Calculated properties

LDA gives CaAt2 (P-3m1) (+2% biaxial strain in the (0001) plane) a reciprocal of the direction-averaged inverse hole effective mass of 0.547 m_0.
TM predicts that LiYPo2 (R-3m, No. 166) has a reciprocal of the direction-averaged inverse hole effective mass of 0.266 m_0.